AsP₃ in R3, No. 146, neutral arsenic interstitial (Asᵢ), 36-atom supercell | HSE06 hybrid DFT | theoretical largest gap near EF 0.453 eV | theoretical gap between the highest occupied and lowest unoccupied levels 0.000 eV
PtAu₈Ag₆ in R3̄, No. 148, (101̄1) face, slab thickness = 11.7 Å | r2SCAN+SOC | vacuum work function 4.6 eV